Calculated properties

- W2Co3NiSi6 in R3m: MACE-MPA-0 (machine-learned potential) (remark: without LO-TO splitting) highest Γ-point phonon frequency 346 1/cm
- Ag2 Br6 Ti1 in R-3, #148: SCAN+rVV10 (remark: doubtful: it includes the strain energy of another functional's geometry) formation energy from the elements -1.07 eV atom⁻¹
- ordered Cs0.5Rb0.5F2 in I4_1/amd, #141: PET-MAD-S 1.6 (machine-learned potential) V/N 20.5 Å^3/atom
- Ni1 Te6 Ti3 in R-3, #148: PBEsol+SOC N(E) within ~0.2 eV of E_F 0.642 states/eV per atom
- Fe5 Ni6 Pd1 in Cmmm, #65, -3% [100] uniaxial strain: GGA-PBEsol N(E) within ~0.4 eV of E_F 0.895 states/eV per atom, spin polarization ratio near the Fermi energy -41.09 %, highest spin moment of any atom 2.708 μ_B, energy difference ΔE with respect to the unstrained lattice 4.496 meV/atom, uniaxial stress σ (positive in tension) -3.754 GPa
- CdLaAu2Zn2 in P-3m1, +0.75% uniaxial strain along [11-20]: r²SCAN a 4.503 Å, length of lattice vector c 7.058 Å, crystal density 10.34 g/cm³, mean nearest-neighbor separation 2.767 Å, shortest La nearest-neighbour distance 3.249 Å, largest La–ligand distance in the first coordination shell 3.529 Å
- Cl1 H1 Mn1 O1 in Cmc2_1, #36: GGA-PBEsol calculated band gap 1.96 eV
- Cd1 Hg1 Mg2 Se4 in I-42m, #121: GGA-PBEsol minimum optical phonon frequency ω_min at the Γ point (imaginary modes negative) 35.98 1/cm
- HgCu5 in P-62m: PET-MAD-S 1.6 (machine-learned potential) single-crystal elastic constant C44 44.10 GPa, Poisson's ratio (Voigt–Reuss–Hill average) 0.349, longitudinal sound velocity v_l (polycrystalline) 3.941 km/s, aggregate shear-wave velocity V_S 1.900 km/s, Debye temperature Θ_D from the average sound velocity 269.6 K
- ordered HfSi1.25Ge0.75 in Cm, #8: r²SCAN calculated band gap 0.00 eV
- Hf3 Se3 Te5 Zr1 in P3m1, #156: LDA N(E) within ~0.4 eV of E_F 0.265 states/eV per atom
- L12 Pd3Sn in Pm-3m, #221, -3% (001) biaxial strain: TM energy difference ΔE with respect to the unstrained lattice 24.40 meV/atom, average of the two in-plane principal stresses (tension taken as positive) -8.454 GPa
- Ag8 Ga1 in I4/mmm, #139: GFN1-xTB (tight binding) minimum optical phonon frequency ω_min at the Γ point (imaginary modes negative) 66.36 1/cm
- Cu1 Mg5 Rh1 in P4/mmm, #123, keeping the Mg5RhAg lattice: LDA N(E) within ~0.2 eV of E_F 0.424 states/eV per atom
- Ga1 N3 Sc1 Y1 in Imm2, #44: LDA hole effective mass (harmonic mean over directions) 0.456 m0
- Ni5 V1 in C2/m, #12: GGA-PBEsol formation energy from the elements -0.18 eV atom⁻¹
- Cd1 Li2 Mg1 P2 in P-4m2, #115: HSE calculated band gap 2.07 eV
- Ge1 Hf1 Ni1 Si1 in P4/nmm, #129: MACE-MPA-0 (machine-learned potential) (remark: without LO-TO splitting) highest Γ-point phonon frequency 339 1/cm
- CH3N3O2S in P-1, at 1 GPa: r2SCAN+D3(BJ) largest O–ligand distance in the first coordination shell 1.438 Å, ΔV/V_0 -6.102 %
- Na2SiSe3 in Cmc21, +0.5% biaxial strain in the (001) plane: r²SCAN V/N 27.9 Å^3/atom
- Ag1 Co3 Ru3 in I4mm, #107: r²SCAN N(E) within ~0.2 eV of E_F 1.076 states/eV per atom, spin polarization ratio near the Fermi energy -23.08 %, highest spin moment of any atom 1.937 μ_B
- Cd7 Pt1 in Fm-3m, #225: optB88-vdW N(E) within ~0.2 eV of E_F 0.313 states/eV per atom
- Co1 Fe1 Nb2 Zr2 in P42_12, #90: r²SCAN N(E) within ~0.4 eV of E_F 1.151 states/eV per atom
- Hg1 Pb4 Te5 in C2/m, #12: HSE V/N 33.4 Å^3/atom
- Mo5 Ta3 in R32, #155: GGA-PBEsol reflectivity at 589 nm 65.67 %, RI at 193 nm 1.413, optical extinction coefficient at a wavelength of 193 nm 3.094
- LaPdZn in Pnma: HSE12s N(E) within ~0.4 eV of E_F 0.538 states/eV per atom
- Pt1 S8 Ti3 in R-3m, #166, P = 3 GPa: rev-vdW-DF2 V/N 18.1 Å^3/atom
- As2 Fe1 Na1 O6 in R3, #146: PET-OMat-S (machine-learned potential) (remark: not the ground state) minimum optical phonon frequency ω_min at the Γ point (imaginary modes negative) 131.7 1/cm
- barium nickel trioxide in P6_3mc, #186, +2.25% (0001) biaxial strain: r²SCAN calculated E_g^dir 1.782 eV
- Ag1 Co2 Ni5 in P2, #3, +1.5% (001) biaxial strain: PET-OMat-S (machine-learned potential) energy difference ΔE with respect to the unstrained lattice 5.512 meV/atom, average of the two in-plane principal stresses (tension taken as positive) 4.870 GPa
- xenon(II) bromide in I4/mmm, #139: r2SCAN+D4 formation energy from the elements -0.10 eV atom⁻¹
- Cd1 Pb2 Sn1 Te4 in R3m, #160, P = 1.5 GPa: r²SCAN V/N 31.5 Å^3/atom